Simulation summary

[HSE06] GaAs, complex of substitutional nitrogen on the arsenic site and a gallium monovacancy, charge -1, spin 1, about Cs symmetry, nucleus: As with 4 Ga at 2.45 to 2.47 Å, 4.06 Å from the atom with the most spin, mean of 2 alike (remark: the isotropic part lacks core polarization; in a test radical the isotropic part was over 25% off the all-electron value): ⁷⁵As isotropic hfcc = 8.26 MHz, ⁷⁵As anisotropic hyperfine constant b (A∥ = a + 2b) = 7.65 MHz